Computed values

1. Ti5S4 (space group I4/m), (110) surface, 6.6 Å film: PBEsol+DMFT largest screened d-shell local moment in the paramagnetic phase 0.154 Bohr magnetons, largest instantaneous d-shell magnetic moment 1.643 Bohr magnetons, quasiparticle mass enhancement factor m*/m_b 1.235
2. AuMn2N (space group R-3m): PBEsol+DMFT largest screened d-shell local moment in the paramagnetic phase 3.954 Bohr magnetons, largest instantaneous d-shell magnetic moment 4.072 Bohr magnetons
3. Fe3Si (space group Fm-3m), Ir substituting for Si, 1 in 8: PBEsol+DMFT largest screened d-shell local moment in the paramagnetic phase 2.307 Bohr magnetons, largest instantaneous d-shell magnetic moment 2.596 Bohr magnetons
4. hexagonal Co3N, sulfur atom occupying a nitrogen lattice site, 1 of 6 replaced: PBEsol+DMFT largest screened d-shell local moment in the paramagnetic phase 0.600 Bohr magnetons, largest instantaneous d-shell magnetic moment 1.583 Bohr magnetons
5. Y2ZnMnO6 (space group C2/m): PBEsol+DMFT largest screened d-shell local moment in the paramagnetic phase 2.955 Bohr magnetons, largest instantaneous d-shell magnetic moment 3.159 Bohr magnetons
6. Pt5Ru (space group P4/mmm): PBEsol+DMFT largest screened d-shell local moment in the paramagnetic phase 0.276 Bohr magnetons, largest instantaneous d-shell magnetic moment 1.614 Bohr magnetons, quasiparticle mass enhancement factor m*/m_b 1.070
7. Ir5CrV4 (space group P4/mmm), (110) slab, 7.6 Å thick film: PBEsol+DMFT largest screened d-shell local moment in the paramagnetic phase 1.729 Bohr magnetons, largest instantaneous d-shell magnetic moment 2.692 Bohr magnetons, quasiparticle mass enhancement factor m*/m_b 1.532
8. Tl2CuAgCl6 (space group I4/mmm), (100) slab, 6.9 Å thick film: PBEsol+DMFT largest screened d-shell local moment in the paramagnetic phase 0.021 Bohr magnetons, largest instantaneous d-shell magnetic moment 0.363 Bohr magnetons
9. Heusler AlFe2Mn (space group Fm-3m): PBEsol+DMFT (remark: not the ground state) largest screened d-shell local moment in the paramagnetic phase 2.331 Bohr magnetons, largest instantaneous d-shell magnetic moment 2.791 Bohr magnetons
10. CuO (space group P42/mmc), lead atom occupying a copper lattice site, with 25% lead: PBEsol+DMFT largest screened d-shell local moment in the paramagnetic phase 0.408 Bohr magnetons, largest instantaneous d-shell magnetic moment 0.908 Bohr magnetons
11. FeYC (space group P42/mmc): PBEsol+DMFT largest screened d-shell local moment in the paramagnetic phase 1.369 Bohr magnetons, largest instantaneous d-shell magnetic moment 2.082 Bohr magnetons
12. Fe5Hf (space group F-43m), neutral hafnium-site vacancy, cell size N_atoms = 24: PBEsol+DMFT largest screened d-shell local moment in the paramagnetic phase 2.551 Bohr magnetons, largest instantaneous d-shell magnetic moment 2.783 Bohr magnetons
13. Fe2CoSnN (space group P4/mmm): PBEsol+DMFT largest screened d-shell local moment in the paramagnetic phase 1.080 Bohr magnetons, largest instantaneous d-shell magnetic moment 1.988 Bohr magnetons
14. ZnCoZr2 (space group P4/mmm): PBEsol+DMFT largest screened d-shell local moment in the paramagnetic phase 0.633 Bohr magnetons, largest instantaneous d-shell magnetic moment 1.551 Bohr magnetons
15. AlZn2Te4 (space group P-42m), nickel atom occupying a zinc lattice site, 1 of 8 replaced: PBEsol+DMFT largest screened d-shell local moment in the paramagnetic phase 0.254 Bohr magnetons, largest instantaneous d-shell magnetic moment 1.030 Bohr magnetons
16. H4Pb2CuO4Cl2 (space group P4mm), Se substituting for Cl (1-fold site), 1 in 4: PBEsol+DMFT largest screened d-shell local moment in the paramagnetic phase 0.864 Bohr magnetons, largest instantaneous d-shell magnetic moment 0.969 Bohr magnetons
17. Fe3Ge (space group Pm-3m): PBEsol+DMFT largest screened d-shell local moment in the paramagnetic phase 1.746 Bohr magnetons, largest instantaneous d-shell magnetic moment 2.308 Bohr magnetons
18. Cs2RhF4Cl2 (space group I4/mmm), neutral Cs vacancy, 36-atom cell: PBEsol+DMFT largest screened d-shell local moment in the paramagnetic phase 0.922 Bohr magnetons, largest instantaneous d-shell magnetic moment 1.454 Bohr magnetons
19. AlNiCo (space group I41md), germanium atom occupying an aluminum lattice site (next to 2 Al, 6 Co and 4 Ni), with 25% germanium: PBEsol+DMFT largest screened d-shell local moment in the paramagnetic phase 0.752 Bohr magnetons, largest instantaneous d-shell magnetic moment 1.522 Bohr magnetons
20. CuBa2O3 (space group Immm), lanthanum atom occupying a barium lattice site, 1 of 10 replaced: PBEsol+DMFT largest screened d-shell local moment in the paramagnetic phase 0.357 Bohr magnetons, largest instantaneous d-shell magnetic moment 0.890 Bohr magnetons
21. Fe2MnSi (space group Fm-3m), palladium atom occupying a silicon lattice site, 1 of 8 replaced: PBEsol+DMFT largest screened d-shell local moment in the paramagnetic phase 2.868 Bohr magnetons, largest instantaneous d-shell magnetic moment 3.178 Bohr magnetons
22. V2Fe3Pt3 (space group Pmmm): PBEsol+DMFT largest screened d-shell local moment in the paramagnetic phase 1.712 Bohr magnetons, largest instantaneous d-shell magnetic moment 2.357 Bohr magnetons
23. HfNi4Al3 (space group P4/mmm), neutral Hf vacancy, 32-atom cell: PBEsol+DMFT largest screened d-shell local moment in the paramagnetic phase 0.062 Bohr magnetons, largest instantaneous d-shell magnetic moment 0.988 Bohr magnetons
24. Fe2Co2Al (space group R-3m), (0001) surface, 8.3 Å film: PBEsol+DMFT largest screened d-shell local moment in the paramagnetic phase 2.617 Bohr magnetons, largest instantaneous d-shell magnetic moment 2.787 Bohr magnetons
25. orthorhombic Cu2GeSe3, palladium atom occupying a copper lattice site, 1 of 10 replaced: PBEsol+DMFT largest screened d-shell local moment in the paramagnetic phase 0.120 Bohr magnetons, largest instantaneous d-shell magnetic moment 0.743 Bohr magnetons
26. MnC2N2S2 (space group P-1): PBEsol+DMFT largest screened d-shell local moment in the paramagnetic phase 4.739 Bohr magnetons, largest instantaneous d-shell magnetic moment 4.767 Bohr magnetons
27. CuNiPd (space group I4mm), (110) slab, 3.7 Å thick film: PBEsol+DMFT largest screened d-shell local moment in the paramagnetic phase 0.880 Bohr magnetons, largest instantaneous d-shell magnetic moment 1.039 Bohr magnetons
28. MoTaS4 (space group Pc), two-dimensional structure, 1 monolayer: PBEsol+DMFT largest screened d-shell local moment in the paramagnetic phase 0.197 Bohr magnetons, largest instantaneous d-shell magnetic moment 1.751 Bohr magnetons, quasiparticle mass enhancement factor m*/m_b 1.083
29. L12 Pt3Cr (space group Pm-3m): PBEsol+DMFT largest screened d-shell local moment in the paramagnetic phase 3.504 Bohr magnetons, largest instantaneous d-shell magnetic moment 3.754 Bohr magnetons
30. Fe2CaSiP (space group I4mm): PBEsol+DMFT largest screened d-shell local moment in the paramagnetic phase 0.316 Bohr magnetons, largest instantaneous d-shell magnetic moment 1.677 Bohr magnetons, quasiparticle mass enhancement factor m*/m_b 1.415
31. FeTa2B2 (space group P4/mbm), neutral boron-site vacancy, cell size N_atoms = 30: PBEsol+DMFT largest screened d-shell local moment in the paramagnetic phase 1.271 Bohr magnetons, largest instantaneous d-shell magnetic moment 2.023 Bohr magnetons
32. anti-ReO3 Cu3N, molybdenum atom occupying a copper lattice site, 1 of 24 replaced: PBEsol+DMFT largest screened d-shell local moment in the paramagnetic phase 1.561 Bohr magnetons, largest instantaneous d-shell magnetic moment 2.178 Bohr magnetons